First-principles data

According to rev-vdW-DF2//r2SCAN+rVV10, an inhibitor layer of 2,2,6,6-tetramethyl-3,5-heptanedione (enol) (bound by Hthd + OH* → C11H19O2* + H2O) on a-Al2O3 with a surface OH coverage of 7.2 per nm² (A = 1.11 nm² per cell) (remark: r2SCAN+rVV10 missed its lab check on layers' densities and losses; one patch of a glass that a learned potential made; the slab has a lower form) has a saturation coverage (until sites run out or further molecules gain over 1.0 eV less than the first) of 1.8 molecules per nm².

At the rev-vdW-DF2//r2SCAN+rVV10 level, an inhibitor layer of (dimethylamino)trimethylsilane (bound by SiMe3(NMe2) → SiC3H9* + C2H6N*) on bare amorphous HfO2 (1.19 nm² cell) (remark: r2SCAN+rVV10 missed its lab check on layers' densities and losses; one more molecule would fit; one patch of a glass that a learned potential made; sensitive to the site) shows a saturation coverage (until sites run out or further molecules gain over 0.8 eV less than the first) of 0.8 molecules per nm².

According to optB88-vdW//r2SCAN+rVV10, an inhibitor layer of 2,2,6,6-tetramethyl-3,5-heptanedione (enol) (bound by Hthd → C11H19O2* + ½ H2) on clean molybdenum (110) surface (A = 1.54 nm² per cell) (remark: r2SCAN+rVV10 missed its lab check on layers' densities and losses) has a saturation coverage (until sites run out or further molecules gain over 2.0 eV less than the first) of 2.0 molecules per nm².

At the r2SCAN+rVV10 level, an inhibitor layer of (dimethylamino)trimethylsilane (bound by SiMe3(NMe2) → SiC3H9* + C2H6N*, opening a bond of the surface) on dried amorphous SiO2 with 1.4 × 10¹⁴ free OH/cm² and strained, exposed surface Si (A = 1.45 nm² per cell) (remark: this method missed its lab check on layers' densities and losses; one more molecule would fit; one patch of a glass that a learned potential made; the slab has a lower form) shows a saturation coverage (until sites run out or further molecules gain over 1.0 eV less than the first) of 0.7 molecules per nm².

According to rev-vdW-DF2//r2SCAN+rVV10, an inhibitor layer of 1,3-dimethylimidazol-2-ylidene (bound by IMe → C5H7N2* + ½ H2) on clean ruthenium (0001) surface (A = 1.57 nm² per cell) (remark: r2SCAN+rVV10 missed its lab check on layers' densities and losses) has a saturation coverage (until sites run out or further molecules gain over 2.0 eV less than the first) of 3.8 molecules per nm².

According to optB88-vdW//r2SCAN+rVV10, an inhibitor layer of benzoic acid (bound by PhCOOH → C7H5O2* + ½ H2) on clean tungsten (110) surface (A = 1.48 nm² per cell) (remark: r2SCAN+rVV10 missed its lab check on layers' densities and losses) has a saturation coverage (until sites run out or further molecules gain over 2.0 eV less than the first) of 2.0 molecules per nm².

According to RPBE//r2SCAN+rVV10, an inhibitor layer of benzaldehyde (bound by benzaldehyde → C7H5O* + ½ H2) on bare Cu(111) (1.48 nm² cell) (remark: r2SCAN+rVV10 missed its lab check on layers' densities and losses; the full layer is unfavourable at 200 °C and 100 Pa; this layer may not form) has a saturation coverage (until sites run out or further molecules gain over 0.5 eV less than the first) of 4.0 molecules per nm².